Task: estimate the DFT-PBEsol result for μ-Nb7Co6.
Answer: density of states within about 0.4 eV of the Fermi level 1.057 states/eV per atom